The O$_{As}$–As$_{Ga}$ center in cubic GaAs (charge 0, spin 1/2, about C3v symmetry, nucleus: Ga with 4 As at 2.45 to 2.46 Å, 11.96 Å from the atom with the most spin, mean of 3 alike) was studied in DD-PBE0 on HSE06 geometries (remark: this charge is never the stable one; the cell is far too small for this state; rough, as it's sensitive to the k-mesh; the isotropic part lacks core polarization), where its isotropic ⁶⁹Ga hyperfine coupling a equals 60.3 MHz and its axial ⁶⁹Ga hyperfine coupling b (A∥ = a + 2b) equals 0.52 MHz.
Within PBEsol on rescaled r2SCAN geometries, cleavage through a sheet of Al on Cu sites in the (111) plane of Cu [Fm-3m] (6.03 Al per nm² or 1 per 3 primitive cells of the plane, neutral cell, cut between atomic planes 2.06 Å apart) (remark: not checked against measurements) is found to have a change in the rigid work of separation per Al atom (from the pure crystal's) of -0.25 eV, a peak traction (in rigid separation, estimated at r2SCAN's peak opening) of 22.2 GPa and a relative change in the peak traction (from the pure crystal's, estimated at r2SCAN's peak opening) of -6.4 %.
Within TASK on r2SCAN+rVV10 geometries, 2H-phase MoSe$_{2}$ (P63/mmc) with 4.17% Os-for-Mo substitution (dopant concentration 6.7×10²⁰ cm⁻³) (bulk layered crystal, periodic array of neutral dopants, at the undoped r2SCAN+rVV10 lattice, site symmetry mm2, no spin-orbit coupling) (remark: not checked against measurements; another form is close in energy, and other methods may prefer it) is found to have a theoretical mean energy of the impurity band in the gap (above the valence band edge) of 0.51 eV, a theoretical bottom of the impurity band in the gap (above the valence band edge) of 0.38 eV, a theoretical top of the impurity band in the gap (above the valence band edge) of 0.58 eV, a filling of the impurity band in the gap of 100 %, a share on Os of the impurity band in the gap of 23 % and a share on Os's neighbors of the impurity band in the gap of 10 %.
N$_{2}$H$_{4}$* + Br* → NH$_{2}$NH* + HBr* over Mo(321) at an Br precoverage of 6.3 per nm² (1.11 nm² cell) was studied in r2SCAN+rVV10//rev-vdW-DF2 (remark: not checked against measurements), where its reaction energy (each species adsorbed separately) equals 1.35 eV.
The band of the antisymmetric Mo-O stretch of O bonded to Mo (one mode per cell) at the reacting site before the step O-MoO2Cl* + H2O → O-MoO2(OH)* + HCl (earlier: MoO2Cl2 binds at O-H and loses Cl as HCl) on InGaZnO$_{4}$ (amorphous, surface OH: 6.9 nm⁻²) (1.2 nm² cell) was studied in rev-vdW-DF2 (remark: such values missed their lab check in r2SCAN+rVV10; one small patch, and a learned potential made the glass), where its harmonic wavenumber equals 909 cm-1.
Within r2SCAN ΔSCF on r2SCAN+rVV10 geometries, a C atom (bonded to 3 H and C; one of 3 alike) of intact adsorbed NEt3 on bare Co(0001) (coverage 1.19 per nm²) (remark: not checked against measurements) is found to have an initial-state part of the C 1s shift (relative to C bonded to 3 H and C in gaseous NEt3, after adding the adsorbate-free surface's work function) of 1.67 eV.
Within r2SCAN+rVV10, a 2-atom Bi cluster on bare Ge(100), with buckled dimers (p(2×2)) (lowest form found, unreacted with the surface) (remark: this method missed its lab check) is found to have a binding energy per atom against free atoms (positive if bound) of 2.99 eV.
Within r2SCAN ΔSCF on r2SCAN+rVV10 geometries, a C atom (bonded to O and Co, and to Ir of the surface; one of 2 alike) of intact adsorbed dicobalt hexacarbonyl tert-butylacetylene on Ir(111)-(2×2) with 0.25 ML of O in fcc sites (coverage 0.98 per nm²) (remark: its lab check passed, but had no case like this; at best metastable, as a reacted form is lower) is found to have a core-level C 1s binding energy (from the Fermi level, calibrated to one measured line) of 285.69 eV.
Within PBEsol, the band of the antisymmetric Si-N stretch of N bonded to two C and Si (mixed with the symmetric N-C stretch of CH3 bonded to N; one mode per cell) at the reacting site after the step N-H* + SiMe2(NMe2)2 → N-SiMe(NMe2)2* + CH4 on β-Si3N4(0001) with 6.0 NH2 and 6.0 NH per nm² (1.5 nm² cell) (remark: not checked against measurements; the product may have lower forms; rough, from few k-points) is found to have an infrared intensity (per cell, summed over both in-plane directions) of 0.7 km/mol.
An In atom (bonded to 6 O; 3.88 Å from the defect) at an O vacancy holding one H (charge -1; as H on metal; the missing O was bonded to 2 In and 2 Zn; nearest metals Zn at 1.7 Å, In at 1.9 Å, Zn at 2.2 Å, In at 2.4 Å and Zn at 3.3 Å) in amorphous In-Ga-Zn-O (In:Ga:Zn = 3:1:1) was studied in r²SCAN (remark: not checked against measurements; a learned potential made the glass; it may ionize in a larger cell; metals trap two of the electrons, and in HSE06 such forms are almost never as stable as charge +1; without the cell's charged background, about 0.2 eV higher per unit of positive charge; with the core hole its sign may differ), where its initial-state In 1s binding-energy shift (relative to its element's mean in the defect-free film) equals 0.21 eV and its initial-state In 1s binding-energy shift (relative to the same atom without the defect) equals -0.09 eV.
Within HSE06//r2SCAN+rVV10, pristine rutile SnO$_{2}$(110) after substitution of 2 F for each of 1.6 O/nm² (1.29 nm² cell) (remark: sensitive to the slab's thickness) is found to have a shift of the vacuum level from the unmodified surface (against the potential deep in the slab) of 0.60 eV.
Within HSE06, regular Ge–Ge bond near the Ge(001)/GeO$_{2}$ interface (1.1 Å into the Ge from interface 1, at a site bonded to 3 Ge + 1 O) (remark: one site in one model) is found to have a shortest distance across the site, Ge-Ge (charge state 0) of 2.51 Å.
Within PBEsol on HSE06 geometries, the Si$_{C}$–N$_{C}$ center in 4H-SiC (4H polytype, charge 0, spin 1/2, on the hexagonal site of C and the quasi-cubic site of C, about Cs symmetry, nucleus: C with 4 Si at 1.85 to 1.89 Å, 1.87 Å from the atom with the most spin, mean of 2 alike) (remark: this charge is never the stable one) is found to have an isotropic ¹³C hyperfine coupling a of 17.6 MHz, an axial ¹³C hyperfine coupling b (A∥ = a + 2b) of 1.97 MHz and a net spin on the atom (in its Voronoi cell) of 0.028 electrons.
Within r2SCAN+rVV10, an isolated slab with 5 metal-atom layers built from bulk P21/c HfO$_{2}$ in the (111) orientation (with 1 × (3 O replaced by 2 N) on each face per 49 Å² cell) (remark: not checked against measurements) is found to have a surface stress along the cell's 7.26 Å edge (positive if tensile) of 6.32 N/m and a surface stress perpendicular to the cell's 7.26 Å edge (positive if tensile) of 1.46 N/m.
the aqueous cleavage of the Ge-H bond of GeH2(SiH3)-H (a cluster model of SiGe) by NH2O⁻ (3 further explicit waters, etchant at 1 mol/L, associative path) was studied in ωB97M-V/SMD//B3LYP-D4 (remark: this method missed its lab check; the change with temperature is unreliable; ωB97M-V's barriers for Ge and SiGe are far above those from measured etch rates), where its Gibbs energy barrier at 80 °C (largest rise from the reactants or any minimum reached first) equals 132.2 kJ/mol and its log10 of the Eyring rate per bond in s⁻¹ (80 °C, 1 mol/L of etchant) equals -6.7.
An ordered monolayer of the carboxylic acid C5H10O2 (R-COOH → RCOO* + ½ H2, R = butyl) on adsorbate-free Re(0001) surface was studied in BEEF-vdW on rev-vdW-DF2 geometries (remark: not checked against measurements; a small difference, which magnifies errors), where its reaction energy per added molecule (on going from 3.81 to 4.36 per nm², negative if favourable) equals -2.1 eV and its reaction energy per added molecule (on going from 4.36 to 5.08 per nm², negative if favourable) equals -1.5 eV.
the Langmuir–Hinshelwood step Al(N(CH$_{3}$)$_{2}$)3* + Ti(CH$_{3}$)Cl$_{3}$* → Al(N(CH$_{3}$)$_{2}$)3Cl* + Ti(CH$_{3}$)Cl$_{2}$* on the Al-terminated Al$_{3}$Ti(110) slab was studied in optB88-vdW//rev-vdW-DF2 (remark: the same calculation in rev-vdW-DF2 missed its lab check), where its activation barrier from the separately adsorbed reactants equals 1.24 eV.
The reaction Mg* + 2 Cl* + 2 CH3SH(g) → Mg vacancy + Mg(SCH3)2(g) + 2 HCl(g) at a top Mg atom (originally bonded to 5 Cl) on MgCl$_{2}$ (10$\bar{1}$4) (1.56 nm² cell) was studied in RPBE//r2SCAN+rVV10 (remark: r2SCAN+rVV10 missed its lab check on which materials etch), where its overall reaction energy per atom removed equals 3.68 eV.
Within r²SCAN, the Si$_{Ga}$–Ca$_{Ga}$ center in β-Ga$_{2}$O$_{3}$ (charge 0, at a 6-fold site of Ga and a 4-fold site of Ga, C1 symmetry, local vibrational mode: the 3rd highest of 4, mainly a stretch of O-Si) (remark: its lab check passed, but had no case like this; may lie within the host's longitudinal optical band) is found to have a harmonic wavenumber of 853 cm-1, a harmonic wavenumber (³⁰Si in place of ²⁸Si at the defect's Si) of 844 cm-1 and a harmonic wavenumber (¹⁸O in place of ¹⁶O at an O 1.66 Å from the defect's Si) of 843 cm-1.
Within r2SCAN with half a core hole, an O atom (neighbours Ga at 1.86 Å (which has 4 O), Zn at 2.15 Å (5 O), In at 2.19 Å (5 O), In at 2.23 Å (6 O); 3.33 Å from the defect) at an O vacancy (charge 0; the missing O was bonded to 2 In and 2 Ga; nearest metals Ga at 1.7 Å, In at 1.9 Å, Ga at 2.6 Å, In at 2.7 Å and Ga at 3.6 Å) in amorphous In-Ga-Zn-O (In:Ga:Zn = 2:3:1) (1 eV broadening, energy scale calibrated to ZnO's measured peak) (remark: not checked against measurements; a learned potential made the glass) is found to have a peak cross-section of the O K-edge absorption (1st of 3 peaks) of 1.12 Mb, a peak cross-section of the O K-edge absorption (2nd of 3 peaks) of 0.78 Mb and a peak cross-section of the O K-edge absorption (3rd of 3 peaks) of 0.47 Mb.
Within r2SCAN ΔSCF on r2SCAN+rVV10 geometries, an In atom (in C2H6In; bonded to 2 C, and to 2 O of the surface) of the adsorbed product of the step O-H* + InMe3 → O-InMe2* + CH4 on hydroxyl-covered hexagonal La$_{2}$O$_{3}$(0001) bearing 10.0 OH groups per square nanometer (coverage 0.83 per nm²) (remark: not checked against measurements; one of several forms of this termination; the surface is metastable, as it has a lower form; the product may have lower forms; a little less sure, as it converged slowly) is found to have a core-level In 3d5/2 binding-energy shift (relative to In bonded to 3 C in gaseous InMe3) of -2.30 eV and a final-state (screening) part of the In 3d5/2 shift (relative to In bonded to 3 C in gaseous InMe3) of -1.19 eV.
Within r²SCAN, an O atom (bonded to 3 In and 1 Zn; 2.89 Å from the defect) at an O vacancy (charge +2; the missing O was bonded to 3 In and 1 Zn; nearest metals In at 2.2 Å, Zn at 2.2 Å, In at 2.5 Å, In at 2.5 Å and Zn at 3.2 Å) in amorphous In-Zn oxide (In:Zn = 1:2) (remark: not checked against measurements; a learned potential made the glass; includes a lasting rearrangement of the glass; without the cell's charged background, about 0.2 eV higher per unit of positive charge; with the core hole its sign may differ) is found to have an initial-state O 1s binding-energy shift (relative to its element's mean in the defect-free film) of -0.13 eV and an initial-state O 1s binding-energy shift (relative to the same atom without the defect) of 0.20 eV.
The band of the C-C stretch of CH bonded to two C (mixed with the bend of CH bonded to two C; the 3rd highest in wavenumber of 4 such; one mode per cell) at the reacting site after the step O-H* + SiPh(OMe)3 → O-SiPh(OMe)2* + MeOH on hydroxylated (101) face of α-cristobalite SiO$_{2}$ with 4.9 OH nm⁻² present as single silanols (1.6 nm² cell) was studied in PBEsol (remark: not checked against measurements; another conformer than in r2SCAN+rVV10; the product may have lower forms; rough, from few k-points), where its infrared intensity (per cell, summed over both in-plane directions) equals 1.7 km/mol.
Within HSE06 on r2SCAN geometries, an In atom (bonded to 4 O; 3.09 Å from the defect) at interstitial H (charge +1; as a hydroxyl; nearest metals In at 2.6 Å, In at 2.7 Å, In at 3.1 Å, In at 3.3 Å and In at 3.4 Å) in amorphous-phase In$_{2}$O$_{3}$ (remark: such values missed their lab check, which had only other elements; a learned potential made the glass; includes a lasting rearrangement of the glass) is found to have a quadrupole coupling C_Q of ¹¹⁵In of 267 MHz.